Relaxed structures from a DFT study of these cases:
- Mg on Ga's site with added H near the interface of Al2O3 on GaN(0001)
- Mg on Ga's site near the interface of Al2O3 on GaN(0001)

They can include metastable forms and reference structures, such as a clean host or a free molecule. Learned potentials proposed many of the starting structures, and made any amorphous part.

A periodic cell (Al52Ga74H4MgN75O79, net moment 1 μB), relaxed in r2SCAN:
285
Lattice="11.4785 0 0 -0.4415 11.47 0 -0.3313 -0.3754 23.6772" pbc="T T T"
N 7.861 5.5 0.036
N 0.793 10.09 0.032
N 8.739 2.46 0.106
N 2.525 4.009 0.076
N 10.953 4.789 0.117
N 6.962 8.556 0.147
N 6.539 0.175 0.225
N 0.335 1.69 0.184
N 4.748 6.267 0.165
N 1.683 7.065 0.247
N 3.905 9.368 0.186
N 10.045 7.835 0.289
N 9.154 10.891 0.281
Ga 5.16 1.487 0.667
Ga 2.158 2.198 0.695
Ga 7.354 3.741 0.67
Ga 4.311 4.471 0.748
Ga 2.543 10.63 0.74
Ga 8.299 0.736 0.845
Ga 10.474 3.012 0.762
Ga 1.223 5.245 0.795
Ga 9.576 6.006 0.798
Ga 6.555 6.753 0.769
Ga 3.481 7.575 0.812
Ga 0.342 8.361 0.83
Ga 5.67 9.831 0.821
Ga 10.967 11.339 0.793
Ga 8.683 9.085 0.88
N 5.187 1.446 2.657
N 2.113 2.207 2.663
N 10.502 2.977 2.714
N 7.397 3.732 2.671
N 4.308 4.493 2.71
N 1.228 5.266 2.737
N 9.613 6.016 2.748
N 6.531 6.79 2.729
N 3.438 7.564 2.748
N 2.54 10.625 2.704
N 10.955 11.377 2.735
N 8.287 0.696 2.772
N 0.355 8.334 2.764
N 8.722 9.093 2.8
N 5.651 9.858 2.757
Ga 3.433 0.941 3.334
Ga 5.641 3.218 3.328
Ga 6.508 0.188 3.363
Ga 0.356 1.702 3.35
Ga 8.729 2.487 3.366
Ga 2.549 3.979 3.356
Ga 10.943 4.753 3.383
Ga 7.841 5.501 3.357
Ga 4.763 6.276 3.355
Ga 1.674 7.046 3.388
Ga 10.058 7.805 3.384
Ga 6.957 8.571 3.402
Ga 3.87 9.359 3.364
Ga 0.796 10.115 3.408
Ga 9.179 10.886 3.39
N 6.516 0.183 5.313
N 3.427 0.945 5.286
N 0.35 1.703 5.302
N 8.742 2.471 5.323
N 5.645 3.227 5.289
N 2.541 3.985 5.315
N 10.944 4.753 5.337
N 7.848 5.516 5.309
N 4.759 6.291 5.309
N 1.668 7.039 5.33
N 10.057 7.806 5.327
N 6.966 8.587 5.344
N 3.871 9.353 5.31
N 0.784 10.108 5.35
N 9.178 10.881 5.331
Ga 5.184 1.451 5.947
Ga 4.315 4.501 5.925
Ga 6.53 6.796 5.949
Ga 11.381 -0.07 5.995
Ga 8.288 0.681 5.96
Ga 2.105 2.201 5.971
Ga 10.511 2.966 5.978
Ga 7.407 3.738 5.95
Ga 1.226 5.262 5.99
Ga 9.61 6.027 5.967
Ga 3.429 7.57 5.952
Ga 0.34 8.312 5.999
Ga 8.748 9.093 5.972
Ga 5.633 9.87 5.959
Ga 2.556 10.637 5.98
N 11.344 -0.03 7.909
N 8.282 0.671 7.911
N 5.189 1.465 7.892
N 2.103 2.196 7.932
N 10.517 2.965 7.938
N 7.418 3.737 7.899
N 4.318 4.511 7.87
N 9.594 6.007 7.915
N 6.543 6.809 7.893
N 3.428 7.571 7.899
N 0.328 8.226 7.911
N 8.771 9.086 7.921
N 5.649 9.874 7.904
N 2.618 10.655 7.888
N 1.227 5.241 7.959
Ga 8.743 2.448 8.54
Ga 5.643 3.236 8.507
Ga 2.58 3.967 8.548
Ga 4.769 6.3 8.491
Ga 6.991 8.609 8.518
Ga 3.866 9.368 8.539
Ga 6.51 0.198 8.553
Ga 3.438 0.917 8.582
Ga 0.348 1.665 8.626
Ga 10.91 4.752 8.58
Ga 7.843 5.521 8.561
Ga 1.671 7.051 8.575
Ga 10.082 7.772 8.585
Mg 0.794 10.079 8.614
Ga 9.203 10.883 8.575
N 5.636 3.254 10.431
N 4.785 6.319 10.412
N 6.996 8.661 10.447
N 6.492 0.246 10.499
N 3.404 0.92 10.543
N 8.744 2.449 10.477
N 2.606 3.969 10.509
N 7.816 5.529 10.522
N 10.074 7.744 10.543
N 3.86 9.373 10.482
N 9.224 10.884 10.525
N 0.351 1.633 10.628
N 10.879 4.74 10.554
N 1.702 7.021 10.562
N 0.811 10.001 10.668
Ga 1.227 5.213 11.007
Ga 10.48 2.923 11.142
Ga 7.396 3.716 11.054
Ga 4.38 4.556 11.072
Ga 6.515 6.867 11.074
Ga 3.488 7.587 11.088
Ga 8.784 9.108 11.092
Ga 5.636 9.92 11.059
Ga 8.285 0.665 11.176
Ga 5.148 1.519 11.17
Ga 2.127 2.206 11.212
Ga 2.527 10.604 11.229
Ga 9.538 6.019 11.278
Ga 0.348 8.245 11.271
Ga -0.496 11.259 11.317
H 8.31 0.614 12.71
O 1.101 5.034 12.839
O 6.593 7.384 12.837
O 4.808 1.938 12.942
O 7.322 3.374 12.877
O 4.774 4.78 12.914
O 3.887 7.505 12.889
O 9.081 8.971 12.925
O 5.35 9.991 12.876
O 1.836 2.46 13.054
O 10.394 3.006 13.081
O 9.036 6.131 13.136
O -0.273 10.749 13.14
O 2.571 10.855 13.119
O 0.221 7.859 13.185
Al 5.606 3.313 13.743
Al 8.152 7.678 13.666
Al 0.504 3.598 13.793
Al 5.304 8.375 13.807
Al 8.729 2.902 13.888
Al 4.026 6.064 13.92
Al 0.836 6.383 13.943
Al 4.186 10.885 13.935
Al 10.574 9.218 14.078
Al 1.137 11.159 14.323
Al 2.83 2.419 14.546
O 8.649 1.33 14.752
O -0.294 5.237 14.828
O 2.427 6.202 14.764
Al 9.337 5.736 14.915
O 6.968 8.619 14.857
O 5.524 0.473 15.014
O 4.114 3.611 14.997
O 4.262 9.415 14.973
O 5.086 6.852 15.062
O 9.64 7.624 15.107
O 0.418 0.8 15.196
O 6.646 2.981 15.229
O 8.976 4.015 15.189
O 0.718 9.643 15.245
O 9.441 10.246 15.235
O 3.026 0.775 15.251
Al 10.145 0.505 15.371
O 1.346 3.168 15.369
Al 7.017 1.176 15.592
O 7.529 5.94 15.657
Al 7.955 9.642 15.951
Al 6.501 7.317 16.128
Al 7.459 4.222 16.292
Al 4.487 0.85 16.501
Al 2.419 6.498 16.511
Al 0.617 1.982 16.645
Al -0.159 5.064 16.63
O 7.241 11.094 16.561
Al 4.343 3.973 16.728
Al 4.071 9.163 16.662
O 10.314 1.445 16.849
O 0.745 6.495 16.905
O 2.585 8.223 16.851
Al 0.978 9.113 16.897
O 9.731 5.827 16.967
Al 9.62 7.612 17.021
O 7.968 8.272 17.091
O 6.139 1.447 17.208
O 3.81 2.382 17.287
O 5.92 4.531 17.372
O 3.229 5.223 17.419
O 5.326 8.056 17.35
O 10.77 8.902 17.44
O -0.018 3.558 17.517
O 3.972 10.758 17.46
O 8.496 3.824 17.779
Al 9.548 2.461 18.034
Al 7.135 0.373 18.08
O 1.501 1.406 18.132
O 1.556 9.866 18.481
Al 9.058 5.365 18.699
O 8.482 1.191 18.765
Al 3.293 2.328 18.974
O 9.695 7.228 19.009
Al 5.068 7.681 19.065
Al 10.263 9.304 19.12
Al 1.525 -0.014 19.213
Al 5.889 4.643 19.2
O 5.898 10.799 19.254
O -0.637 11.023 19.311
Al 0.304 3.47 19.389
O 2.129 3.686 19.353
Al 2.923 5.327 19.375
O 4.644 6.016 19.426
O 3.743 8.816 19.426
O 8.674 10.125 19.354
Al 4.084 10.658 19.359
O 10.553 2.2 19.509
O 10.7 4.962 19.461
O 1.67 6.648 19.462
O 3.391 0.61 19.602
Al 9.854 0.502 19.679
O 4.804 3.277 19.673
O 7.531 5.214 19.707
Al 1.94 8.452 19.652
Al -0.197 6.671 19.818
O 6.496 8.097 19.938
Al 7.106 9.692 19.865
O 0.112 8.509 20.081
O 1.575 -0.274 21.14
O 6.727 2.088 21.342
O 0.532 3.621 21.313
O 3.039 5.142 21.304
O 3.975 10.626 21.325
O 9.317 0.631 21.413
O 5.803 4.775 21.532
O 2.037 8.655 21.472
O 3.4 2.29 21.551
Al 5.236 2.943 21.553
O 8.957 3.86 21.579
Al 7.599 5.135 21.649
O 10.786 6.324 21.561
O 7.235 9.762 21.636
Al 3.162 0.462 21.675
O 8.019 6.923 21.726
O 4.827 7.646 21.743
O 10.02 9.266 21.737
Al 0.471 9.595 21.763
Al 8.344 2.135 21.894
Al 2.231 3.647 21.865
Al 10.604 4.523 21.91
Al 6.629 8.071 21.886
Al 4.475 5.9 21.98
Al 3.662 9.008 22.009
Al 9.627 7.529 22.14
Al 8.759 10.48 22.141
H -0.018 1.293 22.84
H 6.243 -0.23 22.881
H 1.347 6.717 22.904
N 3.092 0.514 23.648
N 5.259 2.868 23.647

A periodic cell (Al52Ga74H4MgN75O79, charge +1), relaxed in r2SCAN:
285
Lattice="11.4785 0 0 -0.4415 11.47 0 -0.3313 -0.3754 23.6772" pbc="T T T"
N 7.858 5.501 0.04
N 0.791 10.09 0.034
N 8.736 2.462 0.107
N 2.523 4.009 0.073
N 10.95 4.79 0.115
N 6.96 8.556 0.149
N 6.537 0.176 0.226
N 0.333 1.691 0.184
N 4.747 6.267 0.167
N 1.681 7.066 0.247
N 3.903 9.368 0.186
N 10.042 7.836 0.292
N 9.152 10.893 0.282
Ga 5.157 1.488 0.662
Ga 2.156 2.199 0.687
Ga 7.351 3.742 0.665
Ga 4.308 4.471 0.742
Ga 2.541 10.63 0.734
Ga 8.297 0.737 0.84
Ga 10.472 3.014 0.756
Ga 1.22 5.246 0.788
Ga 9.574 6.007 0.793
Ga 6.552 6.753 0.765
Ga 3.479 7.576 0.807
Ga 0.34 8.361 0.825
Ga 5.667 9.832 0.816
Ga 10.965 11.34 0.788
Ga 8.681 9.087 0.876
N 5.186 1.445 2.657
N 2.112 2.206 2.661
N 10.502 2.976 2.713
N 7.396 3.731 2.672
N 4.306 4.492 2.709
N 1.227 5.265 2.735
N 9.612 6.016 2.748
N 6.53 6.789 2.729
N 3.437 7.563 2.747
N 2.539 10.624 2.704
N 10.955 11.377 2.735
N 8.286 0.696 2.771
N 0.355 8.333 2.764
N 8.722 9.093 2.8
N 5.65 9.858 2.756
Ga 3.432 0.94 3.329
Ga 0.356 1.701 3.346
Ga 5.641 3.216 3.324
Ga 6.508 0.187 3.359
Ga 8.729 2.487 3.362
Ga 2.548 3.977 3.351
Ga 10.944 4.751 3.379
Ga 7.842 5.5 3.353
Ga 4.763 6.274 3.35
Ga 1.674 7.044 3.384
Ga 10.058 7.804 3.379
Ga 6.957 8.57 3.398
Ga 3.87 9.357 3.359
Ga 0.796 10.113 3.404
Ga 9.179 10.885 3.385
N 6.515 0.183 5.311
N 3.426 0.945 5.285
N 0.35 1.703 5.301
N 8.742 2.471 5.321
N 5.644 3.227 5.287
N 2.54 3.985 5.314
N 10.943 4.752 5.336
N 7.848 5.516 5.307
N 4.758 6.291 5.307
N 1.667 7.038 5.33
N 10.056 7.806 5.326
N 6.966 8.587 5.342
N 3.87 9.353 5.308
N 0.783 10.107 5.349
N 9.178 10.88 5.33
Ga 5.182 1.452 5.944
Ga 7.406 3.739 5.948
Ga 4.313 4.502 5.923
Ga 6.528 6.796 5.948
Ga 11.379 -0.068 5.994
Ga 8.286 0.683 5.958
Ga 2.103 2.202 5.97
Ga 10.51 2.967 5.978
Ga 1.224 5.262 5.99
Ga 9.608 6.027 5.966
Ga 3.427 7.571 5.95
Ga 0.337 8.312 5.998
Ga 8.746 9.094 5.97
Ga 5.631 9.871 5.957
Ga 2.554 10.639 5.979
N 11.346 -0.033 7.908
N 8.285 0.668 7.909
N 5.191 1.463 7.888
N 2.105 2.195 7.931
N 10.52 2.962 7.936
N 7.42 3.735 7.895
N 4.319 4.509 7.867
N 9.596 6.004 7.914
N 6.544 6.807 7.891
N 3.429 7.569 7.898
N 0.329 8.221 7.91
N 8.773 9.084 7.919
N 5.649 9.871 7.901
N 2.62 10.652 7.886
N 1.228 5.239 7.958
Ga 8.746 2.445 8.542
Ga 5.646 3.233 8.506
Ga 4.772 6.297 8.492
Ga 6.993 8.604 8.52
Ga 3.868 9.364 8.541
Ga 6.513 0.195 8.553
Ga 3.442 0.914 8.584
Ga 0.351 1.661 8.632
Ga 2.583 3.964 8.552
Ga 10.912 4.748 8.585
Ga 7.845 5.517 8.564
Ga 1.674 7.047 8.58
Ga 10.084 7.767 8.589
Mg 0.796 10.075 8.617
Ga 9.207 10.88 8.577
N 5.639 3.252 10.426
N 4.788 6.316 10.41
N 6.997 8.66 10.445
N 6.495 0.244 10.494
N 3.406 0.917 10.541
N 8.747 2.444 10.476
N 2.608 3.968 10.508
N 7.818 5.527 10.521
N 10.076 7.74 10.544
N 3.861 9.37 10.479
N 9.229 10.879 10.524
N 0.354 1.63 10.628
N 10.88 4.738 10.554
N 1.704 7.019 10.561
N 0.814 9.995 10.67
Ga 1.226 5.212 11.014
Ga 7.397 3.715 11.057
Ga 4.381 4.554 11.078
Ga 6.515 6.866 11.082
Ga 3.488 7.586 11.094
Ga 8.783 9.107 11.1
Ga 5.637 9.921 11.065
Ga 8.285 0.665 11.181
Ga 5.15 1.519 11.172
Ga 2.128 2.206 11.22
Ga 10.48 2.922 11.152
Ga 2.527 10.604 11.239
Ga 9.538 6.017 11.29
Ga 0.346 8.242 11.284
Ga -0.497 11.26 11.326
H 8.316 0.595 12.712
O 1.101 5.035 12.84
O 6.599 7.387 12.837
O 4.808 1.94 12.936
O 7.324 3.367 12.874
O 4.782 4.781 12.911
O 3.894 7.504 12.888
O 9.086 8.967 12.925
O 5.349 9.993 12.876
O 1.836 2.461 13.054
O 10.393 3.006 13.081
O 9.039 6.129 13.138
O -0.267 10.747 13.138
O 2.572 10.851 13.118
O 0.225 7.855 13.184
Al 5.606 3.31 13.748
Al 8.156 7.677 13.676
Al 0.502 3.601 13.801
Al 5.309 8.378 13.814
Al 8.727 2.903 13.895
Al 4.034 6.063 13.923
Al 4.185 10.888 13.941
Al 0.841 6.382 13.953
Al 10.577 9.215 14.091
Al 1.141 11.157 14.335
Al 2.828 2.417 14.55
O 8.651 1.327 14.747
O -0.289 5.231 14.829
O 2.435 6.199 14.762
Al 9.342 5.734 14.923
O 6.971 8.623 14.857
O 5.528 0.479 15.012
O 4.117 3.609 14.993
O 4.266 9.418 14.975
O 5.091 6.855 15.062
O 9.643 7.626 15.105
O 0.42 0.795 15.205
O 3.031 0.766 15.243
O 6.653 2.981 15.224
O 8.978 4.016 15.192
O 0.715 9.633 15.242
O 9.441 10.249 15.234
Al 10.146 0.508 15.378
O 1.35 3.163 15.368
Al 7.021 1.176 15.593
O 7.534 5.945 15.654
Al 7.956 9.646 15.954
Al 6.505 7.319 16.133
Al 7.458 4.226 16.292
Al 4.492 0.852 16.502
Al 2.427 6.505 16.508
Al -0.149 5.077 16.636
O 7.244 11.099 16.564
Al 0.617 1.991 16.651
Al 4.338 3.974 16.726
Al 4.076 9.168 16.665
O 10.312 1.465 16.846
O 2.595 8.227 16.85
O 0.744 6.526 16.878
Al 0.977 9.095 16.896
O 9.735 5.829 16.966
Al 9.619 7.614 17.026
O 7.967 8.274 17.091
O 6.14 1.452 17.207
O 3.806 2.382 17.28
O 5.916 4.536 17.364
O 3.22 5.222 17.418
O 5.328 8.059 17.352
O 10.765 8.906 17.439
O 0.005 3.575 17.521
O 3.975 10.762 17.462
O 8.493 3.83 17.78
Al 9.534 2.462 18.039
Al 7.131 0.375 18.082
O 1.505 1.412 18.137
O 1.553 9.861 18.478
Al 9.056 5.368 18.702
O 8.478 1.19 18.77
Al 3.283 2.325 18.965
O 9.693 7.226 19.009
Al 5.068 7.682 19.066
Al 10.265 9.312 19.117
Al 1.525 -0.016 19.21
Al 5.885 4.644 19.192
O 5.897 10.799 19.256
O -0.637 11.029 19.308
Al 0.303 3.472 19.389
O 2.13 3.686 19.365
Al 2.92 5.329 19.375
O 4.641 6.017 19.426
O 3.743 8.817 19.432
O 8.676 10.128 19.363
Al 4.084 10.659 19.361
O 10.548 2.205 19.505
O 10.695 4.962 19.472
O 1.663 6.649 19.454
O 3.39 0.61 19.605
Al 9.854 0.506 19.682
O 4.802 3.276 19.668
O 7.525 5.216 19.707
Al 1.938 8.452 19.652
Al -0.202 6.674 19.823
O 6.494 8.098 19.941
Al 7.105 9.693 19.867
O 0.107 8.513 20.084
O 1.574 -0.276 21.14
O 6.722 2.083 21.347
O 0.527 3.617 21.316
O 3.034 5.148 21.306
O 3.975 10.627 21.328
O 9.319 0.635 21.417
Al 5.231 2.943 21.54
O 5.799 4.772 21.537
O 2.034 8.652 21.474
O 3.402 2.291 21.555
O 8.951 3.861 21.58
Al 7.594 5.135 21.64
O 10.786 6.328 21.566
O 7.232 9.763 21.64
Al 3.162 0.462 21.668
O 8.017 6.922 21.73
O 4.826 7.646 21.748
O 10.02 9.267 21.746
Al 0.469 9.594 21.759
Al 8.34 2.136 21.891
Al 2.229 3.647 21.854
Al 10.6 4.524 21.9
Al 6.627 8.071 21.882
Al 4.473 5.9 21.976
Al 3.661 9.007 22.003
Al 9.624 7.531 22.14
Al 8.757 10.481 22.138
H -0.021 1.294 22.839
H 6.24 -0.228 22.881
H 1.345 6.718 22.904
N 3.09 0.514 23.649
N 5.257 2.868 23.65

A periodic cell (Al52Ga74H4MgN75O79, charge -1), relaxed in HSE06:
285
Lattice="11.4785 0 0 -0.4415 11.47 0 -0.3313 -0.3754 23.6772" pbc="T T T"
N 7.863 5.5 0.038
N 0.793 10.09 0.032
N 8.742 2.459 0.111
N 2.527 4.008 0.074
N 10.956 4.787 0.118
N 6.963 8.557 0.147
N 6.54 0.175 0.229
N 0.337 1.69 0.19
N 4.749 6.268 0.166
N 3.906 9.368 0.183
N 1.684 7.065 0.25
N 10.047 7.835 0.285
N 9.156 10.891 0.276
Ga 5.161 1.486 0.674
Ga 2.159 2.197 0.702
Ga 7.356 3.741 0.676
Ga 2.545 10.629 0.744
Ga 10.477 3.012 0.772
Ga 4.311 4.473 0.752
Ga 1.225 5.245 0.801
Ga 9.579 6.006 0.801
Ga 6.556 6.753 0.772
Ga 3.482 7.576 0.818
Ga 0.343 8.36 0.835
Ga 5.669 9.831 0.827
Ga 10.967 11.339 0.799
Ga 8.301 0.733 0.851
Ga 8.686 9.085 0.881
N 5.187 1.447 2.657
N 2.114 2.207 2.664
N 10.503 2.978 2.716
N 7.397 3.733 2.67
N 4.308 4.494 2.709
N 1.229 5.266 2.737
N 9.614 6.018 2.745
N 6.532 6.791 2.727
N 3.44 7.565 2.748
N 2.541 10.626 2.701
N 10.955 11.378 2.735
N 8.289 0.697 2.772
N 0.356 8.335 2.763
N 8.723 9.094 2.797
N 5.651 9.859 2.756
Ga 3.433 0.941 3.341
Ga 5.641 3.219 3.334
Ga 6.508 0.189 3.37
Ga 0.356 1.702 3.359
Ga 8.729 2.488 3.372
Ga 2.549 3.979 3.363
Ga 10.944 4.755 3.39
Ga 7.843 5.503 3.361
Ga 4.764 6.277 3.361
Ga 1.675 7.047 3.394
Ga 10.059 7.808 3.39
Ga 6.959 8.573 3.407
Ga 3.871 9.36 3.372
Ga 0.797 10.116 3.415
Ga 9.18 10.886 3.398
N 6.516 0.184 5.313
N 3.427 0.945 5.287
N 0.35 1.704 5.303
N 8.742 2.473 5.323
N 5.645 3.228 5.289
N 2.543 3.985 5.316
N 10.945 4.755 5.337
N 7.85 5.518 5.308
N 4.762 6.291 5.309
N 1.671 7.039 5.33
N 10.059 7.809 5.327
N 6.969 8.588 5.343
N 3.873 9.353 5.31
N 0.786 10.109 5.348
N 9.179 10.883 5.332
Ga 4.316 4.501 5.929
Ga 11.385 -0.073 6.005
Ga 8.289 0.681 5.965
Ga 5.184 1.45 5.953
Ga 2.105 2.199 5.976
Ga 10.513 2.966 5.982
Ga 7.408 3.74 5.952
Ga 1.229 5.264 5.993
Ga 9.613 6.03 5.97
Ga 6.532 6.798 5.952
Ga 3.432 7.571 5.955
Ga 0.345 8.314 6.004
Ga 8.752 9.095 5.977
Ga 5.634 9.87 5.963
Ga 2.556 10.635 5.987
N 11.344 -0.03 7.914
N 8.276 0.678 7.912
N 5.184 1.469 7.894
N 2.1 2.199 7.933
N 10.514 2.974 7.937
N 7.413 3.744 7.898
N 4.315 4.514 7.871
N 9.594 6.015 7.915
N 6.542 6.814 7.894
N 3.431 7.574 7.901
N 0.331 8.231 7.912
N 8.771 9.093 7.923
N 5.652 9.876 7.905
N 2.617 10.655 7.89
N 1.227 5.243 7.959
Ga 6.506 0.205 8.547
Ga 8.739 2.456 8.53
Ga 5.638 3.24 8.503
Ga 2.573 3.969 8.542
Ga 4.767 6.305 8.487
Ga 6.991 8.618 8.512
Ga 3.865 9.379 8.531
Ga 3.429 0.919 8.575
Ga 0.339 1.667 8.614
Ga 10.906 4.759 8.572
Ga 7.842 5.528 8.555
Ga 1.667 7.056 8.566
Ga 10.083 7.785 8.575
Mg 0.79 10.089 8.606
Ga 9.203 10.896 8.566
N 5.634 3.259 10.431
N 4.786 6.32 10.413
N 6.997 8.666 10.447
N 6.489 0.25 10.5
N 3.401 0.926 10.543
N 8.741 2.462 10.47
N 2.602 3.974 10.508
N 7.815 5.533 10.519
N 10.074 7.751 10.541
N 3.86 9.377 10.483
N 9.22 10.891 10.526
N 0.346 1.64 10.627
N 10.877 4.747 10.552
N 1.702 7.024 10.563
N 0.81 10.009 10.671
Ga 7.393 3.721 11.047
Ga 1.225 5.218 10.999
Ga 5.635 9.922 11.049
Ga 10.477 2.929 11.129
Ga 4.377 4.558 11.067
Ga 6.517 6.874 11.062
Ga 3.49 7.59 11.074
Ga 8.786 9.112 11.08
Ga 8.286 0.675 11.157
Ga 5.146 1.521 11.159
Ga 2.122 2.21 11.2
Ga 2.527 10.608 11.217
Ga 9.538 6.025 11.26
Ga 0.35 8.25 11.254
Ga -0.495 11.26 11.3
H 8.316 0.667 12.7
O 1.089 5.034 12.838
O 6.595 7.385 12.832
O 4.818 1.935 12.938
O 7.318 3.384 12.878
O 4.754 4.772 12.923
O 3.891 7.506 12.883
O 9.083 8.973 12.922
O 5.351 9.986 12.874
O 1.839 2.466 13.053
O 10.391 3.007 13.079
O 9.034 6.139 13.133
O -0.272 10.751 13.141
O 2.572 10.859 13.125
O 0.22 7.861 13.187
Al 5.601 3.308 13.738
Al 8.154 7.681 13.653
Al 0.504 3.591 13.78
Al 5.306 8.372 13.795
Al 8.725 2.901 13.878
Al 4.026 6.073 13.912
Al 0.828 6.382 13.937
Al 4.188 10.874 13.928
Al 10.578 9.225 14.058
Al 1.133 11.156 14.317
Al 2.822 2.418 14.547
O 8.649 1.333 14.757
O -0.302 5.245 14.828
O 2.424 6.204 14.759
Al 9.329 5.739 14.906
O 6.973 8.615 14.853
O 5.516 0.465 15.014
O 4.113 3.592 15.011
O 4.266 9.409 14.972
O 5.086 6.855 15.057
O 9.629 7.62 15.111
O 0.418 0.799 15.193
O 6.644 2.976 15.228
O 8.967 4.019 15.18
O 9.447 10.245 15.231
O 3.017 0.784 15.265
O 0.72 9.647 15.25
Al 10.146 0.503 15.363
O 1.332 3.167 15.367
Al 7.011 1.171 15.581
O 7.524 5.936 15.675
Al 7.965 9.634 15.938
Al 6.501 7.32 16.118
Al 7.461 4.216 16.291
Al 4.482 0.844 16.498
Al 2.417 6.485 16.508
O 7.244 11.085 16.545
Al 0.617 1.973 16.641
Al -0.167 5.053 16.623
Al 4.347 3.957 16.736
Al 4.067 9.152 16.657
O 10.319 1.435 16.844
O 2.579 8.213 16.848
O 0.752 6.467 16.916
Al 0.977 9.11 16.895
O 9.729 5.822 16.972
Al 9.614 7.605 17.015
O 7.968 8.277 17.088
O 6.141 1.429 17.199
O 3.818 2.371 17.31
O 5.324 8.05 17.349
O 5.922 4.512 17.382
O 3.237 5.218 17.419
O 10.773 8.886 17.443
O -0.03 3.549 17.516
O 3.969 10.748 17.457
O 8.503 3.816 17.776
Al 9.559 2.456 18.026
Al 7.142 0.357 18.063
O 1.486 1.403 18.138
O 1.551 9.859 18.481
O 8.488 1.177 18.749
Al 9.063 5.354 18.698
Al 3.308 2.33 18.996
O 9.696 7.219 19.01
Al 5.066 7.681 19.064
Al 10.267 9.295 19.121
Al 1.522 -0.018 19.212
Al 5.893 4.641 19.206
O 5.901 10.792 19.244
O -0.639 11.015 19.317
Al 0.305 3.461 19.384
O 2.132 3.683 19.355
Al 2.927 5.324 19.373
O 4.648 6.015 19.424
O 3.74 8.813 19.422
O 8.677 10.117 19.361
Al 4.081 10.652 19.351
O 10.549 2.195 19.508
O 10.705 4.955 19.459
O 1.674 6.646 19.468
O 3.389 0.604 19.599
Al 9.851 0.497 19.677
O 4.809 3.281 19.688
O 7.537 5.204 19.71
Al 1.937 8.449 19.653
Al -0.198 6.663 19.814
O 6.488 8.101 19.941
Al 7.106 9.69 19.867
O 0.112 8.5 20.083
O 1.577 -0.278 21.137
O 6.733 2.103 21.35
O 0.535 3.621 21.31
O 3.048 5.135 21.302
O 3.971 10.623 21.318
O 9.31 0.628 21.409
O 3.399 2.285 21.542
O 5.807 4.781 21.534
O 2.036 8.657 21.469
Al 5.241 2.95 21.569
O 8.962 3.859 21.586
O 10.78 6.318 21.556
O 7.238 9.758 21.634
Al 3.161 0.456 21.677
Al 7.603 5.132 21.658
O 8.018 6.923 21.725
O 4.825 7.646 21.743
O 10.023 9.262 21.736
Al 0.474 9.595 21.766
Al 8.345 2.137 21.905
Al 2.234 3.645 21.864
Al 10.608 4.52 21.913
Al 6.628 8.07 21.891
Al 4.477 5.899 21.984
Al 3.66 9.008 22.009
Al 9.627 7.526 22.14
Al 8.761 10.476 22.138
H -0.017 1.294 22.848
H 6.245 -0.232 22.888
H 1.347 6.717 22.91
N 3.093 0.514 23.647
N 5.258 2.869 23.648
